First-principles data

1. BaO4Sm2 [Pnma]: r2SCAN meta-GGA (remark: 4f moments left out) net moment 0.00 μB/atom
2. NiHfF6 [R-3]: r2SCAN+U largest atomic moment 1.77 μB, magnetisation 0.00 T, lead of parallel spins over the best other order -1 meV per magnetic atom